With r2SCAN meta-GGA, we obtain for La2Co2O3S2 in I4/mmm (remark: not the ground state; without LO-TO splitting) a highest optical phonon frequency at Γ of 500 cm^-1. With OFR2, we obtain for HfIn2Al in I-4m2 a formation energy from the elements of -0.19 eV atom⁻¹. Calculations on FeGa2Te4 in P-42m (uniaxial strain ε = -3.6% along [001]) with r2SCAN meta-GGA (remark: not the ground state) yield a V/N of 30.3 A^3/atom. Calculations on Ni3PdAg in C2/c with EAM (force field) yield a G_VRH of 37.48 GPa, a Young's modulus E in the Hill approximation of 102.6 GPa, a maximum zone-centre phonon frequency ω_max of the modelled cell of 249.7 cm^-1, a formation energy referenced to the Immm phases of Pd4Ag and Ni4Ag of 33.94 meV atom⁻¹, a Poisson's ratio νH in the Hill approximation of 0.369 and a vL (polycrystal) of 4.317 km/s. Calculations on Cu2RuBr6 in R-3 with r²SCAN+rVV10 yield a density ρ of 5.554 g/cm^3, an avg. NN distance rNN of 2.519 Å, a cell length a of 6.425 Å, a c of 17.75 Å and an avg. NN distance at the Cu site (6 neighbors) of 2.594 Å. Calculations on Ba4SbAs3O14 in C2/m with r2SCAN meta-GGA yield an average distance from Sb to its 6 nearest neighbors of 2.029 Å and an average distance from As to its 6 nearest neighbors of 1.900 Å. Calculations on Mg2Cd2HgSe5 in Imm2 with r²SCAN+SOC yield an electron band mass of 0.14 m₀. With GGA-PBEsol, we obtain for CdHg4Se4Te in Imm2 a V/N of 29.8 A^3/atom. Calculations on In3Al2P3As2 in Imm2 with GGA-PBEsol yield a wavenumber of the lowest-lying optical phonon at the Brillouin zone centre (negative if imaginary) of 45.14 cm^-1. With HISS, we obtain for LaHfCu2 in P4/mmm a calculated Eg of 0.00 eV. Calculations on Ca4Ag in I4/m with DFT-LDA yield a formation energy from the elements of -0.13 eV atom⁻¹. Calculations on CaCu2GeSi in I4mm with GGA-PBEsol yield a wavenumber of the lowest-lying optical phonon at the Brillouin zone centre (negative if imaginary) of 82.26 cm^-1, a phonon-induced electrical resistivity parallel to the basal plane at 300 K of 10.77 μΩ-cm, a ρc (phonon-limited, 300 K) of 6.813 μΩ-cm, an EPC constant λ of 0.279 and an electron mean free path at 300 K of 13.71 nm. Calculations on layered perovskite Sr2VO4 ((001) plane strained biaxially by +2%) with optB88-vdW yield a D(E) averaged from about 0.2 eV below to about 0.2 eV above EF of 0.405 states/eV per atom, a spin polarization around the Fermi energy of 84.82 % and a highest spin moment of any atom of 0.722 Bohr magnetons. With HSE12, we obtain for Gd6As2PSb3 in C2/m a D(E) averaged from about 0.4 eV below to about 0.4 eV above EF of 0.086 states/eV per atom, a spin polarization around the Fermi energy of 34.11 % and a highest spin moment of any atom of 7.069 Bohr magnetons. With HSE12s, we obtain for W2B3 in Imm2 (remark: without LO-TO splitting) a highest optical phonon frequency at Γ of 845 cm^-1. Calculations on SbRh3 in Pm-3m ((001) plane strained biaxially by +1.2%) with HSE06 hybrid DFT yield a D(E) averaged from about 0.2 eV below to about 0.2 eV above EF of 0.255 states/eV per atom, a Fermi velocity averaged over the Fermi surface of 4.973 10⁵ m/s, a strain energy Es of 5.158 meV atom⁻¹ and a mean biaxial stress (tension positive) of 4.512 GPa. Calculations on In3Al4P4As3 in R3m (pressure: 4 GPa) with GGA-PBEsol yield a V/N of 22.4 A^3/atom. Calculations on LaSc2Ga3 in P4/mmm with HISS yield a K0 of 74 GPa. With rVV10, we obtain for PtSnTe3S in P3m1 (uniaxial strain ε = +0.5% along [11-20]) a D(E) averaged from about 0.2 eV below to about 0.2 eV above EF of 0.519 states/eV per atom, a strain energy Es of 0.081 meV atom⁻¹ and a uniaxial stress σ (positive in tension) of 0.235 GPa. With MACE-MPA-0 (machine-learned potential), we obtain for MgLa3Y2 in P4/mmm (+0.75% uniaxial strain along [110]) a V/N of 34.0 A^3/atom. With LDA (VWN), we obtain for HfNb in Cmmm a calculated Eg of 0.00 eV. Measurements on HfNb (phase not stated) find a band gap of 0 eV (a metal, no gap). With rigid-ion Morse (force field), we obtain for LiZn2AlO4 in I-42m a C44 of 72.47 GPa, a Poisson's ratio νH in the Hill approximation of 0.373, a vL (polycrystal) of 6.617 km/s, a vt (polycrystal) of 2.976 km/s and a Debye temperature (elastic) of 452.4 K. Calculations on Y3TeS2 in P-3m1 with HSE06 hybrid DFT yield a formation energy from the elements of -1.97 eV atom⁻¹. Calculations on Hf2S3 in R-3m with rVV10 yield a D(E) averaged from about 0.2 eV below to about 0.2 eV above EF of 0.294 states/eV per atom.